Task: estimate the r²SCAN result for the (001) face of MoRuNi (C2/m) (6.0 Å thick film).
Answer: ⟨dNN⟩ 2.396 Å, distance between the top and bottom atomic planes of the slab 4.158 Å and minimum interatomic distance 2.344 Å

Q: What does GGA-PBEsol give for the (100) surface of MoSi2-type FeAl2 (I4/mmm) (4.5 Å film) (remark: doubtful)?
A: The ⟨dNN⟩ is 2.485 Å, the distance between the top and bottom atomic planes of the slab is 2.985 Å and the minimum interatomic distance is 2.405 Å.

Q: What does r2SCAN+rVV10 give for a sheet of SnHfO3 (R-3) (2 layers)?
A: The ⟨dNN⟩ is 2.087 Å, the vertical distance between the top and bottom atoms is 11.25 Å and the mean layer spacing is 6.837 Å.

Task: estimate the GGA-PBE result for the (010) face of PbHfS3 (Pnma) (5.7 Å thick film).
Answer: ⟨dNN⟩ 2.472 Å, distance between the top and bottom atomic planes of the slab 6.340 Å and minimum interatomic distance 2.351 Å

Task: estimate the GGA-PBEsol result for the (010) face of WIrO4 (Cmmm) (10.0 Å thick film).
Answer: ⟨dNN⟩ 1.959 Å, distance between the top and bottom atomic planes of the slab 9.125 Å and minimum interatomic distance 1.918 Å

Task: estimate the GGA-PBEsol result for a slab model of the (110) surface of BPC2 (film thickness ca. 11 Å, Miller indices {112} in the underlying tetragonal lattice, Al substitution at the outermost B positions).
Answer: ⟨dNN⟩ 1.672 Å, vertical distance between the top and bottom atoms 11.97 Å and distance from a substituent to the closest unsubstituted atom of the slab 2.055 Å

Q: What does PBE+D3(BJ) give for a sheet of InSbSe3 (R3m) (1 layer)?
A: The ⟨dNN⟩ is 2.771 Å, the vertical distance between the top and bottom atoms is 6.592 Å and the unit cell dimension a is 4.001 Å.

Q: What does GGA-PBE give for the (11-20) face of Al3P2As (P3m1) (3.9 Å thick film)?
A: The ⟨dNN⟩ is 2.329 Å, the distance between the top and bottom atomic planes of the slab is 2.613 Å and the minimum interatomic distance is 2.304 Å.